DFT results

With DFT (PBE), we obtain for a neutral C vacancy (next to 3 Hf and 3 Zr) in Hf₃ZrC₄ (R3̄m, rhombohedral) (32-atom cell) a mean outward shift of the defect site's first shell of neighbours of 0.072 Å and a largest shift of a host atom of 0.074 Å. Calculations on a neutral O vacancy (4-fold site) in KLiTi₄O₈ (F4̄3m, cubic) (28-atom cell) with DFT (PBE) yield a mean outward shift of the defect site's first shell of neighbours of 0.180 Å and a largest shift of a host atom of 0.271 Å. Calculations on a neutral Sn vacancy in SnGeSeTe (R3m, rhombohedral) (28-atom cell) with DFT (PBE) yield a mean outward shift of the defect site's first shell of neighbours of 0.203 Å and a largest shift of a host atom of 0.205 Å. With DFT (PBEsol), we obtain for neutral antisite Si on the Ge sublattice in GeSi₂N₄ (P2₁/m, monoclinic) (28-atom cell) a mean outward shift of the defect site's first shell of neighbours of -0.078 Å and a largest shift of a host atom of 0.084 Å. With DFT-LDA, we obtain for a neutral Si vacancy in dihafnium silicide (I4/mcm, tetragonal) (24-atom cell) a mean outward shift of the defect site's first shell of neighbours of -0.006 Å and a largest shift of a host atom of 0.039 Å. With DFT (PBEsol), we obtain for a neutral Ru vacancy in monostrontium ruthenate (Cmcm, orthorhombic) (30-atom cell) a mean outward shift of the defect site's first shell of neighbours of 0.256 Å and a largest shift of a host atom of 0.371 Å. With rev-vdW-DF2, we obtain for neutral antisite Se on the W sublattice in WMoSe₂S₂ (P6̄m2, hexagonal) (24-atom cell) a mean outward shift of the defect site's first shell of neighbours of 0.086 Å and a largest shift of a host atom of 0.133 Å. With DFT (PBEsol), we obtain for a neutral Be vacancy (site 1 of 2) in Be₂ZnCdO₄ (Pm, monoclinic) (32-atom cell) a mean outward shift of the defect site's first shell of neighbours of 0.192 Å and a largest shift of a host atom of 0.329 Å. Calculations on a neutral Si vacancy (site 2 of 4) in TaSi₂C₃ (P3m1, trigonal) (48-atom cell) with r2SCAN meta-GGA yield a mean outward shift of the defect site's first shell of neighbours of 0.309 Å and a largest shift of a host atom of 0.477 Å. With DFT (PBEsol), we obtain for a neutral Cl vacancy (6-fold site) in MgAg₆Cl₈ (Fm3̄m, cubic) (30-atom cell) a mean outward shift of the defect site's first shell of neighbours of -0.692 Å and a largest shift of a host atom of 0.920 Å. Calculations on a neutral Sn-on-Zn antisite in ZnSnN2 (R3m) (28-atom cell) with DFT (PBEsol) yield a mean outward shift of the defect site's first shell of neighbours of 0.038 Å and a largest shift of a host atom of 0.083 Å. Calculations on a neutral O vacancy (next to 2 Al and 1 Si) in Ga₂Al₂SiO₈ (C2/m, monoclinic) (26-atom cell) with DFT (PBEsol) yield a mean outward shift of the defect site's first shell of neighbours of -0.043 Å and a largest shift of a host atom of 0.093 Å. Calculations on a neutral N vacancy in η-Hf₃N₂ (R3̄m, rhombohedral) (35-atom cell) with r2SCAN meta-GGA yield a mean outward shift of the defect site's first shell of neighbours of 0.039 Å and a largest shift of a host atom of 0.045 Å. Calculations on a neutral Zn vacancy in CdZnS₂ (P3m1, trigonal) (36-atom cell) with r2SCAN meta-GGA yield a mean outward shift of the defect site's first shell of neighbours of 0.063 Å and a largest shift of a host atom of 0.233 Å. With DFT-LDA, we obtain for neutral antisite Mo on the W sublattice in WMoN₂ (P3m1, trigonal) (36-atom cell) a mean outward shift of the defect site's first shell of neighbours of 0.011 Å and a largest shift of a host atom of 0.020 Å. With DFT (PBEsol), we obtain for neutral antisite In on the As sublattice (next to 3 Ga and 1 In) in InGaAs₂ (P3m1, trigonal) (36-atom cell) a mean outward shift of the defect site's first shell of neighbours of 0.112 Å and a largest shift of a host atom of 0.149 Å.